Calculated properties

Compound	System	Theory	Remark	Result
decomposition of adsorbed SiHBr to adsorbed SiH and adsorbed Br on the silicon-terminated (10-11) face of hexagonal MoSi2	-	harmonic transition-state theory on r2SCAN+rVV10//rev-vdW-DF2	the same calculation in rev-vdW-DF2 missed its lab check on barriers	log10(k_1/s⁻¹), forward step, T = 200 °C 9.2; log10(k_1/s⁻¹), forward step, T = 300 °C 9.8; log10(k_1/s⁻¹), forward step, T = 400 °C 10.2
reaction AlClI3(a) → AlClI2(a) + I(a) on Al-terminated γ-TiAl(110)	-	harmonic transition-state theory on RPBE//rev-vdW-DF2	a bond is so stretched that an adsorbate may be little more than its pieces; only an estimate, as no saddle converged	log10(k_1/s⁻¹), forward step, T = 200 °C 12.1; log10(k_1/s⁻¹), forward step, T = 300 °C 12.1; log10(k_1/s⁻¹), forward step, T = 400 °C 12.2
the reaction Ru(C2H5)Cp(CO)2* → RuCp(CO)2* + C2H5* on Ru(0001) precovered with 3.8 NH per nm²	1.59 nm² cell	harmonic transition-state theory on optB88-vdW//rev-vdW-DF2	the same calculation in rev-vdW-DF2 missed its lab check on clean surfaces' barriers; may be too fast, as any rise to the separated fragments isn't counted	log10(k_1/s⁻¹), forward step, T = 200 °C 6.2; log10(k_1/s⁻¹), forward step, T = 300 °C 7.5; log10(k_1/s⁻¹), forward step, T = 400 °C 8.5; log10 of the unblocked reaction probability per gas-surface encounter at 300 °C (no blocking by the layer) 0.0
decomposition of surface-bound CHCHC to surface-bound CCHC and hydrogen adatom on Ir(211)	-	harmonic transition-state theory on RPBE//rev-vdW-DF2	-	log10(k_1/s⁻¹), forward step, T = 200 °C 0.3; log10(k_1/s⁻¹), forward step, T = 300 °C 2.6; log10(k_1/s⁻¹), forward step, T = 400 °C 4.2; log10 of the reverse reaction rate per site in s⁻¹ at unit coverages and 300 °C 5.1
reaction Mo(PhEt)2* → Mo(cyclo[C(CHCH3)CHCHCHCHCH])(PhEt)* + H* on Mo(110) precovered with 9.1 H per nm²	1.75 nm² cell, PhEt: ethylbenzene	harmonic transition-state theory on rev-vdW-DF2	this method missed its lab check on clean surfaces' barriers; may be too fast, as any rise to the separated fragments isn't counted	log10(k_1/s⁻¹), forward step, T = 200 °C 11.5; log10(k_1/s⁻¹), forward step, T = 300 °C 11.8; log10(k_1/s⁻¹), forward step, T = 400 °C 12.1
CHCHCHC* dissociation into CCHCHC* and H* on the Si-terminated C49-TiSi2(021) surface (a < c < b)	-	harmonic transition-state theory on r2SCAN+rVV10//rev-vdW-DF2	the same calculation in rev-vdW-DF2 missed its lab check on barriers	log10(k_1/s⁻¹), forward step, T = 200 °C 6.5; log10(k_1/s⁻¹), forward step, T = 300 °C 7.7; log10(k_1/s⁻¹), forward step, T = 400 °C 8.5; log10 of the reverse reaction rate per site in s⁻¹ at unit coverages and 300 °C 4.9
the reaction CNH* → CN* + H* on Si-terminated ZrSi2(021) (axes c < a < b)	-	harmonic transition-state theory on rev-vdW-DF2	this method missed its lab check on barriers	log10(k_1/s⁻¹), forward step, T = 200 °C 7.5; log10(k_1/s⁻¹), forward step, T = 300 °C 8.7; log10(k_1/s⁻¹), forward step, T = 400 °C 9.5; log10 of the reverse reaction rate per site in s⁻¹ at unit coverages and 300 °C 2.8
the reaction Ta(HN(CH3)2)(N(CH3)2)4N* → Ta(N(CH3)2)4N* + HN(CH3)2* on N-terminated ε-TaN(10-11)	-	harmonic transition-state theory on RPBE//rev-vdW-DF2	-	log10(k_1/s⁻¹), forward step, T = 200 °C 8.2; log10(k_1/s⁻¹), forward step, T = 300 °C 8.9; log10(k_1/s⁻¹), forward step, T = 400 °C 9.4; log10 of the reverse reaction rate per site in s⁻¹ at unit coverages and 300 °C -14.4
the reaction CH3C(CH)CH2* → CH3C(C)CH2* + H* on Al-terminated Al3Ta(110)	-	harmonic transition-state theory on r2SCAN+rVV10//rev-vdW-DF2	the same calculation in rev-vdW-DF2 missed its lab check on barriers	log10(k_1/s⁻¹), forward step, T = 200 °C 6.3; log10(k_1/s⁻¹), forward step, T = 300 °C 7.5; log10(k_1/s⁻¹), forward step, T = 400 °C 8.4; log10 of the reverse reaction rate per site in s⁻¹ at unit coverages and 300 °C 10.2
the reaction SiI3OC(CH3)(CHC(CH3)(O))* → acac* + SiI3* on Co/Si-terminated CoSi(100)	acac: acetylacetonate	harmonic transition-state theory on rev-vdW-DF2	this method missed its lab check on barriers; a lower, chelated state may have been missed; only an estimate, as no saddle converged; further bonds break past the saddle	log10(k_1/s⁻¹), forward step, T = 200 °C 7.5; log10(k_1/s⁻¹), forward step, T = 300 °C 8.7; log10(k_1/s⁻¹), forward step, T = 400 °C 9.6
dissociation of Mo(NH2)(CO)* into Mo(NH2)* and CO* on Mo/N-terminated β-Mo2N(001)	-	harmonic transition-state theory on RPBE//rev-vdW-DF2	-	log10(k_1/s⁻¹), forward step, T = 200 °C 7.2; log10(k_1/s⁻¹), forward step, T = 300 °C 8.2; log10(k_1/s⁻¹), forward step, T = 400 °C 9.0
breakdown of Al(CH2CHCH2)(CH3)2 already adsorbed on Al/Ir-terminated IrAl(110) into Al(CH2CHCH2)(CH3)* and CH3*	-	harmonic transition-state theory on rev-vdW-DF2	this method missed its lab check on barriers; close to its periodic image, so may depend on the cell's size	log10(k_1/s⁻¹), forward step, T = 200 °C 10.0; log10(k_1/s⁻¹), forward step, T = 300 °C 10.6; log10(k_1/s⁻¹), forward step, T = 400 °C 11.0; log10 of the reverse reaction rate per site in s⁻¹ at unit coverages and 300 °C 7.7; log10 of the reaction probability per gas-surface collision at 300 °C 0.0
the reaction SiF2N(CH3)2* → N(CH3)2* + SiF2* on Ni-terminated δ-Ni2Si(100) (axes b < a < c)	-	harmonic transition-state theory on rev-vdW-DF2	this method missed its lab check on barriers	log10(k_1/s⁻¹), forward step, T = 200 °C 0.9; log10(k_1/s⁻¹), forward step, T = 300 °C 3.1; log10(k_1/s⁻¹), forward step, T = 400 °C 4.7
the reaction PF* → F* + P* on Si-terminated NiSi2(111)	-	harmonic transition-state theory on RPBE//rev-vdW-DF2	-	log10(k_1/s⁻¹), forward step, T = 200 °C 8.2; log10(k_1/s⁻¹), forward step, T = 300 °C 9.0; log10(k_1/s⁻¹), forward step, T = 400 °C 9.6; log10 of the reverse reaction rate per site in s⁻¹ at unit coverages and 300 °C -7.2
CH3C(O)2CHC(CH2)O* + O* → CH3C(O)2CC(CH2)O* + OH* on Rh(211)	-	harmonic transition-state theory on RPBE//rev-vdW-DF2	-	log10 of the forward rate constant in site⁻¹ s⁻¹ at 200 °C and unit coverages -4.7; log10 of the forward rate constant in site⁻¹ s⁻¹ at 300 °C and unit coverages -1.6; log10 of the forward rate constant in site⁻¹ s⁻¹ at 400 °C and unit coverages 0.6; log10 of the reverse reaction rate per site in s⁻¹ at unit coverages and 300 °C -3.5
TiI4* → TiI3* + I* on the Al-terminated Al3Ti(110) surface	-	harmonic transition-state theory on RPBE//rev-vdW-DF2	-	log10(k_1/s⁻¹), forward step, T = 200 °C 12.1; log10(k_1/s⁻¹), forward step, T = 300 °C 12.1; log10(k_1/s⁻¹), forward step, T = 400 °C 12.2; log10 of the reverse reaction rate per site in s⁻¹ at unit coverages and 300 °C 9.6; log10 of the reaction probability per gas-surface collision at 300 °C 0.0